Simulation summary

tetragonal ZnHf2 (space group I4/mmm) by DFT-r2SCAN => ratio of the two largest principal plasma energies (smaller/larger) 1, flat-surface solar absorptance 47 %, luminous transmittance in daylight (10 nm film) 20 %, plasmonic quality factor −ε1/ε2 at 350 nm 0.21, R(350 nm) 51 %, variation of reflectance R with polarisation at 350 nm 3 points
V4Co2N (space group Fd-3m) by DFT-r2SCAN => ratio of the two largest principal plasma energies (smaller/larger) 1, flat-surface solar absorptance 39 %, luminous transmittance in daylight (200 nm film) 0.00 %, plasmonic quality factor −ε1/ε2 at 555 nm 0.00, R(555 nm) 57 %, variation of reflectance R with polarisation at 555 nm 0 points